Calculated properties

According to r²SCAN, an O atom (bonded to 1 Ga and 2 Zn; 3.95 Å from the defect) at an O vacancy (charge +2; the missing O was bonded to 1 Ga and 3 Zn; nearest metals Zn at 2.2 Å, Ga at 2.3 Å, Zn at 2.5 Å, Zn at 2.6 Å and Ga at 3.1 Å) in amorphous In-Ga-Zn oxide (In:Ga:Zn = 1:3:6) (remark: such values missed their lab check; a learned potential made the glass; includes a lasting rearrangement of the glass) has a NQCC C_Q for ¹⁷O of 5.16 MHz and an EFG asymmetry parameter η of 0.54.
At the RPBE level, a single W adatom on V(110) (remark: the same calculation in r2SCAN+rVV10 missed its lab check on metal adatoms; the slab's magnetism may be an artefact) shows an atomic adsorption energy with respect to the isolated atom (negative means binding) of -5.972 eV.
According to RPBE ΔSCF on r²SCAN+rVV10 geometries, an N atom (in H3N2; bonded to 2 H and N, and to Ti of the surface) of the adsorbed product of the step N2H4 → NHNH2* + H* (N2H4 dissociates at a bond to H) on bare TiN(100) surface (adsorbed at a surface density of 0.86 × 10¹⁴ per cm²) (remark: its lab check passed, but had no case like this; the program warned about the relaxation's electronic state; the product may have lower forms) has a N 1s BE (vs. E_F, one-point calibration to experiment) of 400.68 eV and a ΔE_B(N 1s) relative to the substrate line of 3.46 eV.
According to r²SCAN, mode I cleavage on (111) in TiPt₃ (Pm3̄m, no. 221) (L1₂ structure, cleaved between planes 2.26 Å apart, both faces terminated by mixed Pt–Ti layers) has a decohesion energy without relaxation at a separation of 1.05 Å beyond the equilibrium interplanar spacing of 2.597 J m⁻², a decohesion energy without relaxation at a separation of 1.4 Å beyond the equilibrium interplanar spacing of 3.196 J m⁻², a decohesion energy without relaxation at a separation of 1.9 Å beyond the equilibrium interplanar spacing of 3.629 J m⁻², a decohesion energy without relaxation at a separation of 2.6 Å beyond the equilibrium interplanar spacing of 3.865 J m⁻², a decohesion energy without relaxation at a separation of 3.6 Å beyond the equilibrium interplanar spacing of 3.968 J m⁻² and a rigid separation energy in the large-separation limit of 3.998 J m⁻².
According to harmonic transition-state theory on r²SCAN+rVV10//rev-vdW-DF2, the reaction Rh(EtCp)(chd)* → Rh(cyclo[CH2CHCHCHCHCH])(EtCp)* + H* on Rh(111) precovered with 10.2 H per nm² (1.57 nm² cell, chd: 1,3-cyclohexadiene) (remark: the same calculation in rev-vdW-DF2 missed its lab check on clean surfaces' barriers; the slab's lower magnetic state isn't used; may be too fast, as any rise to the separated fragments isn't counted) has a log10 k_fwd (s⁻¹) at 200 °C of 6.7, a log10 k_fwd (s⁻¹) at 300 °C of 7.8 and a log10 k_fwd (s⁻¹) at 400 °C of 8.6.
According to ωB97M-V/SMD//B3LYP-D4, Si–Si bond oxidation by H₂O₂ in the presence of HF in water (SiH(SiH₃)(OH)-SiH₃ cluster model of Si) (extra explicit H2O: 3, etchant: 1 M and preassociated, oxidation: single-step) (remark: this method missed its lab check) has a ΔG‡ at 25 °C (maximum rise in G from the reactants or any prior minimum) of 98.0 kJ/mol and a per-bond log10 TST rate (rate in s⁻¹) for 1 M preassociated etchant at T = 25 °C of -4.4.
According to r²SCAN, InAs (F4̄3m, no. 216) (stretched along [111] with all other stress components relaxed to a constant 8 GPa hydrostatic pressure, stress and strain in excess of their hydrostatic values) has a frequency of the softest non-translational phonon mode in a small supercell under 20% tensile strain (negative values denote imaginary modes) of 0.95 THz.
At the PBEsol ΔSCF on r²SCAN+rVV10 geometries level, a C atom (in a molecule with no bond to the surface; bonded to 3 H and N) of intact adsorbed HNEtMe on (101)-oriented α-cristobalite SiO₂ with a single-silanol surface concentration of 4.9 × 10¹⁴ cm⁻² (adsorbed at a surface density of 0.61 × 10¹⁴ per cm²) (remark: its lab check passed, but had no case like this; at best metastable, as a reacted form is lower) shows a C 1s core ionization energy (relative to the vacuum level of the surface with no adsorbate, calibrated using one experimental peak) of 291.64 eV.
At the BEEF-vdW on rev-vdW-DF2 geometries level, an ordered monolayer of the phosphonic acid C8H19O3P (R-PO(OH)2 → RPO3H* + H*, R = octyl, H* on a surface anion) on uncovered β-Ga₂O₃ (010) surface (2.91 × 10¹⁴ molecules/cm², 2 per cell) (remark: not checked against measurements; the uncoated surface has a lower, rebuilt form; protons moved, so the layer isn't quite the equation's product; includes a rearrangement of the surface) shows a reaction energy per molecule relative to the uncoated surface and gas-phase molecules (negative = favorable) of -3.66 eV.
According to TASK, a Ga vacancy near the interface of pseudomorphic Al0.25Ga0.75N on GaN(0001) (1.6 Å into the Al0.25Ga0.75N from interface 1, the Ga face, (0001), of GaN against Al0.25Ga0.75N, at a site bonded to 4 N) (remark: one site in one model; one charge is only metastable; the defect moves or rebonds away from this site; a broken-symmetry spin state; the same calculation in HSE06 missed its lab check) has an energy of the +2/+1 transition level relative to the valence-band edge of GaN of -0.11 eV.
At the LAK on r²SCAN geometries level, an O atom (bonded to 1 In and 2 Ga; 2.89 Å from the defect) at interstitial H (charge -1; as H on metal; nearest metals In at 1.9 Å, In at 2.1 Å, Ga at 2.8 Å, In at 3.0 Å and Ga at 3.0 Å) in amorphous In-Ga-Zn oxide (In:Ga:Zn = 1:4:1) (remark: such values missed their lab check; a learned potential made the glass; usually not the lowest form at this charge) shows a NQCC C_Q for ¹⁷O of 4.73 MHz.
At the transition-state theory on HSE06-D3(BJ)//r²SCAN+rVV10 with a ωB97M-V cluster correction level, the etch step Cl2(g) → Cl (held as an anion, near the surface but with no covalent bond to it) + Cl (on the site's own Ge and its neighbour Si), with the surface's Ge-Si (the named bond) parted (the first reaction of Cl2 near the Ge-Si dimer bond of (*Si)2(*SiCl)GeCl) on Si₀.₅Ge₀.₅(100) (2×1) reconstruction with one Cl on each atom of the dimers (near the site: one Si atom starts bonded to Cl at 2.04, Ge at 2.38, Ge at 2.39, Ge at 2.46 Å, 1.22 nm² cell) (remark: r2SCAN+rVV10 missed its lab check on barriers; another bond may react more easily; one random arrangement of the alloy) shows a lg(r/s⁻¹) per free surface site at 25 °C, starting from the gas at a pressure of 1 Torr of -10.5, a lg(r/s⁻¹) per free surface site at 250 °C, starting from the gas at a pressure of 1 Torr of -4.9, a lg(r/s⁻¹) per free surface site at 600 °C, starting from the gas at a pressure of 1 Torr of -1.8, a log10 of the rate constant (s⁻¹) from the adsorbed state at 25 °C of -3.4 and a log10 of the rate constant (s⁻¹) from the adsorbed state at 250 °C of 3.1.
According to r²SCAN on PBEsol geometries, a-Ti₃₆Al₅₄O₁₀ (structure obtained by quenching the liquid) (remark: a learned potential made the glass) has a density of states at the Fermi level of 0.56 states/(eV atom).
According to RPBE//rev-vdW-DF2, MoOCl₄ on the (321) surface of molybdenum precovered with 16.2 boron atoms per nm² (1.11 nm² surface supercell) (remark: the same calculation in rev-vdW-DF2 missed its lab check on clean surfaces; it may split as it lands; the search may have missed a lower arrangement of the layer) has a binding energy to the surface (negative if bound) of -2.04 eV and a change in adsorption energy relative to the clean surface (positive = weaker binding) of 2.61 eV.
At the HSE06 level, an As atom (bonded to 2 Ga at 2.44 to 2.47 Å and 1 In at 2.63 Å; 1.6 Å from the defect's centre; 0.6 Å into the In0.5Ga0.5As from the interface) at an As dangling bond (backed by two Ga and one In) with added F (charge -2; 1.7 Å into the In0.5Ga0.5As from the interface) in a stack of Al₂O₃/In₀.₅Ga₀.₅As(110) stack (remark: one small model of the interface; the alloy is an ordered stand-in; the passivant doesn't stay bonded at the defect; the defect has rebonded away from its first site) shows a ground-state IAO charge of As of -0.25 e.
According to r²SCAN, Be on Hf's site in HfZrO4 (P21) (an ordered alloy) has a Bader charge of the Be atom in charge state 0 of 1.77 e and a Bader charge of the Be atom in charge state -2 of 1.76 e.